Calculated properties

| crystal | symmetry | case | functional | remark | result |
|---|---|---|---|---|---|
| ScPt3(100) (Pm-3m)/Th3N4(0001) (R-3m) interface | - | - | r2SCAN+rVV10 | - | shortest distance across 2.06 Å; interface dipole 1.14 eV |
| NiAs(10-10) (P6_3/mmc)/Ag(111) (Fm-3m) interface | - | - | r2SCAN+rVV10 | - | work of separation 1.71 J/m²; shortest distance across 2.56 Å; contact potential 0.483 eV |
| Si(111) (Fd-3m)/SrMg2As2(0001) (P-3m1) interface | - | - | r2SCAN+rVV10 | - | shortest distance across 2.44 Å |
| Mg on AlAs(001) | - | - | r²SCAN | - | interface energy 0.0504 J/m² |
| ML HfS2/Ta2Se | - | - | r2SCAN+rVV10 with HSE06 band edges | this method failed a lab check: a barrier's change between two contacts, against spectra | electron barrier 0.229 eV; hole barrier 1.82 eV |
| Ti6Ge2C | P-3m1 | - | r²SCAN | - | bulk modulus 134 GPa |
| RbF(100) (Fm-3m) deposited on Sr3Ti2O7(001) (I4/mmm) | - | - | r2SCAN+rVV10 with HSE06 band edges | - | valence offset (film less substrate) -3.74 eV; conduction offset (film less substrate) 0.546 eV |
| β-Ga2O3/β-Al0.75In0.25GaO3, strained to β-Ga2O3 (001) | - | - | a dielectric-dependent hybrid + SOC | - | electron barrier from the first layer into the second 0.443 eV; theoretical first layer's gap 5.04 eV; theoretical second layer's gap 5.50 eV |
| La2Ni4ZnGe3 | P4mm | - | r²SCAN | the magnetic order is undecided | largest atomic moment 0.40 μB; magnetisation 0.06 T; size of the spin polarisation at Fermi level 13 %; lead of parallel spins over the best other order 0.0 meV per magnetic atom |
| Ti5Se4(110) (I4/m)/Li2CN2(100) (I4/mmm) interface | - | - | r2SCAN+rVV10 | - | shortest distance across 2.23 Å; interface dipole 1.09 eV |
| InAlP (In content 62.5%)/InAlP (In content 31.25%), strained to GaAs (001) | - | - | HSE06 + SOC | - | electron barrier from the first layer into the second -0.258 eV; hole barrier from the first layer into the second 0.159 eV; theoretical first layer's gap 2.19 eV; theoretical second layer's gap 2.09 eV |
| SrF2(111) (Fm-3m)/KHoS2(0001) (R-3m) interface | - | - | r2SCAN+rVV10 | - | work of separation 0.264 J/m²; shortest distance across 2.77 Å; interface dipole 0.968 eV |
| Cu2CdGeTe4(110) (I-42m) covered by Cr2AlC(0001) (P6_3/mmc) | - | - | r2SCAN+rVV10 with HSE06 band edges | this method failed a lab check: a barrier's change between two metals on one substrate | electron barrier 0.101 eV; hole barrier 0.424 eV |
| amorphous ZrO2–AgTc interface | - | - | r²SCAN | a learned potential made the glass | work function of the parted electrode 4.06 eV; unrelaxed work of separation 0.624 J/m² |
| chalcopyrite CdSiAs2 | I-42d | (103) surface | r2SCAN+rVV10 | - | surface energy 0.89 J/m2 |
| Fm-3m Al(111) on R-3m RbNdS2(0001) | - | - | r2SCAN+rVV10 | - | shortest distance across 3.77 Å; interface dipole 1.92 eV |